DFT results

According to r2SCAN+rVV10, KCuTiTe3 (space group P21/m) has a total magnetic moment per atom of 0.00 μB per atom. At the evGW0 level, Hg2CdS3 (space group Cc) shows a computed bandgap energy of 0.92 eV. According to r²SCAN, Y4CN (space group R-3m) has a formation enthalpy of -0.81 eV per atom. According to r²SCAN, V2As4O15 (space group P21) has a formation enthalpy of -1.59 eV per atom. According to r2SCAN+rVV10, the (102) face of CdIn2GeAs4 (space group I-42m) has a VBM depth below vacuum of 5.08 eV. At the r2SCAN+rVV10 level, NaCa2Cl5 (space group Cmcm) shows a computed bandgap energy of 5.89 eV. According to r²SCAN, Rh2Al5 (space group P63/mmc) has a V/N of 15.1 Å3/atom. According to r²SCAN, Nb7InGa24 (space group P4/mmm) has a mass density of 7.86 g/cm3, an energy above the convex hull of competing phases of 88 meV per atom, an atomization energy per atom of 3.83 eV per atom and a DOS at the Fermi level of 0.27 per eV per atom. At the r2SCAN+rVV10 level, CsYI4 (space group C2/c) shows a V/N of 57.4 Å3/atom. According to HSE, Ag2ZnSnTe4 (space group I-4) has a computed E_g^dir of 0.88 eV and a computed band gap including spin-orbit coupling of 0.65 eV. According to r²SCAN, fluorine at an interstitial site in Sc3SbTe3 (space group I4132) has a binding energy of an extra fluorine atom to the host lattice of 2.70 eV, a relaxation volume of one F interstitial of 18.5 Å^3 and a F-induced change in net cell magnetic moment (one atom added) of 0.00 Bohr magnetons. According to r²SCAN, MnPt7 (space group Fm-3m) has a bulk elastic modulus of 249 GPa.